Simulation summary

CuIn₂PSe₂ (space group I-4m2) / r2SCAN+rVV10 / atomic volume 25 Å³ per atom